First-principles data

Q: What does r2SCAN+rVV10 give for the 10-cation-layer rutile (P42/mnm) TiO₂(001) slab in vacuum (2×2 cell, on both faces each of 2 O replaced by 2 Cl, 84 Å² cell) (remark: not checked against measurements)?
A: The mean Bader charge of the cations in cation layer 1, counted inward from the surface and averaged over the two faces is 2.22 e, the mean Bader charge of the cations in cation layer 2, counted inward from the surface and averaged over the two faces is 2.30 e, the mean Bader charge of the cations in cation layer 3, counted inward from the surface and averaged over the two faces is 2.35 e, the mean Bader charge of the cations in cation layer 4, counted inward from the surface and averaged over the two faces is 2.36 e and the mean Bader charge of the cations in cation layer 5, counted inward from the surface and averaged over the two faces is 2.36 e.

Task: estimate the r2SCAN+rVV10 result for a substrate-free Hf₀.₅Zr₀.₅O₂ film 8 cation layers thick, cut parallel to the (110) plane of the monoclinic P21/c crystal (layered Hf/Zr ordering, 1 adsorbed NH₃ per face, 38 Å² surface cell) (remark: not checked against measurements; sensitive to the arrangement of H).
Answer: mean Bader charge of the cations in cation layer 1 from the higher-vacuum-level face 2.59 e, mean Bader charge of the cations in cation layer 2 from the higher-vacuum-level face 2.65 e, mean Bader charge of the cations in cation layer 3 from the higher-vacuum-level face 2.66 e, mean Bader charge of the cations in cation layer 4 from the higher-vacuum-level face 2.66 e, mean Bader charge of the cations in cation layer 5 from the higher-vacuum-level face 2.66 e and mean Bader charge of the cations in cation layer 6 from the higher-vacuum-level face 2.66 e